clean Ir(111), C atom (in C8H24N4Ta; bonded to 3 H and N; one of 8 alike) of the adsorbed product of the step Ta(NMe2)5 → Ta(NMe2)4* + NMe2*, surface coverage 0.98 nm⁻² by PBEsol ΔSCF on r2SCAN+rVV10 geometries (remark: not checked against measurements; the product may have lower forms) -> C 1s XPS chemical shift vs. C bonded to 3 H and N in gas-phase Ta[N(CH3)2]5 (adsorbate-free surface work function added) -0.14 eV
OH-terminated amorphous Al₂O₃ (7.2 OH nm⁻²), C atom (in a molecule with no bond to the surface; bonded to O and Ru; one of 3 alike) of intact adsorbed tricarbonyl(1,3-cyclohexadiene)ruthenium, surface coverage 0.90 nm⁻² by r2SCAN ΔSCF on r2SCAN+rVV10 geometries (remark: not checked against measurements; one small patch, and a learned potential made the glass; the surface is metastable, as it has a lower form) -> core-level C 1s binding-energy shift (relative to C bonded to O and Ru in gaseous Ru(chd)(CO)3) -0.22 eV, initial-state part of the C 1s shift (relative to C bonded to O and Ru in gaseous Ru(chd)(CO)3) 0.61 eV, final-state (screening) part of the C 1s shift (relative to C bonded to O and Ru in gaseous Ru(chd)(CO)3) -0.83 eV
hydroxylated m-HfO₂(-111) slab with 2.3 singly coordinated and 2.3 bridge-bonded OH groups per nm² of surface, C atom (in C8H21HfN2O; bonded to 2 H, N and C; one of 4 alike) of the adsorbed product of the step O-Hf(NEt2)3* + H2O → O-Hf(NEt2)2(OH)* + HNEt2 (earlier: Hf(NEt2)4 binds at O-H and loses NEt2 as HNEt2), surface coverage 0.76 nm⁻² by r2SCAN ΔSCF on r2SCAN+rVV10 geometries (remark: not checked against measurements; the product may have lower forms) -> core-level C 1s binding-energy shift (relative to C bonded to 2 H, N and C in gaseous Hf(NEt2)4, a mean over 8 such atoms) 0.05 eV, initial-state part of the C 1s shift (relative to C bonded to 2 H, N and C in gaseous Hf(NEt2)4, a mean over 8 such atoms) 0.60 eV, final-state (screening) part of the C 1s shift (relative to C bonded to 2 H, N and C in gaseous Hf(NEt2)4, a mean over 8 such atoms) -0.55 eV
clean Pt(111), C atom (bonded to H and 2 C, and to Pt of the surface) of intact adsorbed acetylacetone (enol), surface coverage 0.94 nm⁻² by r2SCAN ΔSCF on r2SCAN+rVV10 geometries (remark: not checked against measurements) -> core-level C 1s binding-energy shift (relative to C bonded to H and 2 C in gaseous Hacac, after adding the adsorbate-free surface's work function) -0.28 eV, initial-state part of the C 1s shift (relative to C bonded to H and 2 C in gaseous Hacac, after adding the adsorbate-free surface's work function) 2.60 eV, final-state (screening) part of the C 1s shift (relative to C bonded to H and 2 C in gaseous Hacac, after adding the adsorbate-free surface's work function) -2.88 eV
amorphous SiO2 with 4.1 F per nm², C atom (bonded to 2 H, C and Si) of intact adsorbed (3-aminopropyl)triethoxysilane, coverage 0.69 per nm² by HSE06 ΔSCF on r2SCAN+rVV10 geometries (remark: not checked against measurements; one small patch, and a learned potential made the glass; the surface is metastable, as it has a lower form) -> core-level C 1s binding-energy shift (relative to C bonded to 2 H, C and Si in gaseous APTES) 0.41 eV
clean p(2×2)-reconstructed Si₀.₅Ge₀.₅(100) surface with asymmetric dimers, C atom (in CH3; bonded to 3 H, and to Ge of the surface) of reacted InMe3 (split into CH3In (on Ge and Si), CH3 (on Ge) and CH3 (on Si)), surface coverage 0.82 nm⁻² by PBEsol ΔSCF on r2SCAN+rVV10 geometries (remark: not checked against measurements; one random arrangement of the alloy; other products may be lower) -> C 1s binding energy shift with respect to C bound to 3 H and one In in gaseous trimethylindium -0.49 eV
zinc-blende ZnS(110) surface with one H₂S for every top-layer Zn, a third of them dissociated into SH and H, C atom (in C2H6S; bonded to 2 H, C and S) of reacted EtSH (bonded to the surface, from which H2S came loose), surface coverage 0.82 nm⁻² by PBEsol ΔSCF on r2SCAN+rVV10 geometries (remark: not checked against measurements; the surface is metastable, as it has a lower form; other products may be lower) -> C 1s CLS relative to C bonded to 2 H, C and S in gas-phase ethanethiol -1.22 eV
clean (101) face of TiO₂ in the anatase structure, C atom (in C2H6N; bonded to 3 H and N; one of 4 alike) of the adsorbed product of the step Hf(NMe2)3* → Hf(NMe2)2* + NMe2* (earlier: Hf(NMe2)4 dissociates at its bond to NMe2), surface coverage 0.86 nm⁻² by PBEsol ΔSCF on r2SCAN+rVV10 geometries (remark: not checked against measurements; the product may have lower forms) -> carbon 1s core-electron binding-energy shift relative to C bonded to 3 H and N in gaseous Hf(NMe2)4, averaged over 8 such atoms -0.36 eV
clean Mo(110), C atom (bonded to 3 H and C; one of 8 alike) of intact adsorbed Hf(NEt2)4, surface coverage 0.65 nm⁻² by RPBE ΔSCF on r2SCAN+rVV10 geometries (remark: not checked against measurements) -> core-level C 1s binding-energy shift (relative to C bonded to 3 H and C in gaseous Hf(NEt2)4, after adding the adsorbate-free surface's work function) -0.51 eV
ZnO(10-10) (wurtzite), fluorinated, 11.9 F per square nanometre, C atom (bonded to 3 H and N; one of 2 alike) of intact adsorbed SiMe3(NMe2), surface coverage 0.75 nm⁻² by r2SCAN ΔSCF on r2SCAN+rVV10 geometries (remark: not checked against measurements; the surface is metastable, as it has a lower form; a bond of the surface opens) -> ΔBE(C 1s) vs. C bonded to 3 H and 1 N in Me3SiNMe2(g) 1.07 eV, initial-state C 1s CLS (ref.: C bonded to 3 H and N in gas-phase DMATMS) 2.09 eV, final-state (relaxation) part of the C 1s binding-energy shift vs C bound to 3 H and one N in gaseous (dimethylamino)trimethylsilane -1.02 eV
(0001) face of ruthenium with 25% of its hcp hollows filled by oxygen in a 2×2 superstructure, C atom (in C8H13Pt; bonded to H, 2 C and Pt; one of 4 alike) of the adsorbed product of the step Pt(MeCp)Me3 → Pt(MeCp)Me2* + Me*, surface coverage 0.99 nm⁻² by PBEsol ΔSCF on r2SCAN+rVV10 geometries (remark: not checked against measurements; the product may have lower forms) -> core-level C 1s binding-energy shift (relative to C bonded to H, 2 C and Pt in gaseous Pt(MeCp)Me3, C-C 1.43 Å, C-Pt 2.33 Å, after adding the adsorbate-free surface's work function) -0.31 eV
p(2×2) asymmetric-dimer reconstruction of clean Ge(100), C atom (bonded to O and 2 C, and to Ge of the surface) of intact adsorbed hexafluoroacetylacetone (enol), surface coverage 0.78 nm⁻² by PBEsol ΔSCF on r2SCAN+rVV10 geometries (remark: not checked against measurements) -> XPS chemical shift of C 1s referenced to C bound to O and 2 C in gaseous Hhfac, with bond lengths to heavy atoms of 1.31, 1.36 and 1.52 Å -3.38 eV
pristine InAs (110) facet, C atom (in CH3; bonded to 3 H, and to In of the surface) of the adsorbed product of the step InMe3 → InMe2* + Me*, surface coverage 0.64 nm⁻² by PBEsol ΔSCF on r2SCAN+rVV10 geometries (remark: not checked against measurements; the product may have lower forms) -> C 1s binding energy shift with respect to C bound to 3 H and one In in gaseous trimethylindium -1.60 eV
clean Rh(111), C atom (bonded to 3 H and N; one of 3 alike) of intact adsorbed AlH3(NMe3), surface coverage 1.01 nm⁻² by RPBE ΔSCF on r2SCAN+rVV10 geometries (remark: not checked against measurements; partly dissociated, with a bond stretched by over 18%; the hole is probably overscreened in this small cell; a charge-transfer final state, so the main line may lie higher) -> core-level C 1s binding-energy shift (relative to C bonded to 3 H and N in gaseous AlH3(NMe3), after adding the adsorbate-free surface's work function) 0.38 eV
clean β-Si₃N₄(0001) slab, C atom (bonded to 3 H and Si; one of 2 alike) of intact adsorbed SiMe2(NMe2)2, surface coverage 0.67 nm⁻² by r2SCAN ΔSCF on r2SCAN+rVV10 geometries (remark: not checked against measurements; the surface is metastable, as it has a lower form; at best metastable, as a reacted form is lower) -> change in C 1s binding energy from that of C bonded to one Si and 3 H in bis(dimethylamino)dimethylsilane vapour 0.74 eV, initial-state contribution to the C 1s core-level shift relative to C bonded to 3 H and Si in gas-phase SiMe2(NMe2)2 1.75 eV, final-state contribution to the C 1s binding-energy shift relative to C bonded to 3 H and Si in gas-phase SiMe2(NMe2)2 -1.01 eV
pristine hexagonal La₂O₃(0001), C atom (bonded to H, 2 C and Hf; one of 5 alike) of intact adsorbed HfCp(NMe2)3, surface coverage 0.83 nm⁻² by r2SCAN ΔSCF on r2SCAN+rVV10 geometries (remark: not checked against measurements; a little less sure, as it converged slowly) -> carbon 1s core-electron binding energy shift (ΔCEBE) relative to C bonded to H, 2 C and Hf in tris(dimethylamino)cyclopentadienyl hafnium vapor -0.97 eV, ΔEFS, final-state contribution to the C 1s BE shift relative to C bonded to H, 2 C and Hf in gaseous CpHf(NMe2)3 -0.89 eV